DFT results

Q: What does hybrid DFT (HSE06) give for Pb incorporated on the Zr sublattice in monoclinic ZrO₂ (M_tot = 1 μ_B at q = +1, M_tot = 0 μ_B at q = 0) (remark: from an extrapolated curve; such barriers missed their lab check, and real ones can be far lower)?
A: The classical electron capture barrier at charge +1 from the configuration coordinate diagram is 1.57 eV.